Task: estimate the MS0 result for CaHg2Mg2 in I4/mmm.
Answer: DOS near EF (about ±0.2 eV) 0.490 states/eV per atom

Task: estimate the WC result for Cu3Mg2Zn in R-3m.
Answer: DOS near EF (about ±0.2 eV) 0.390 states/eV per atom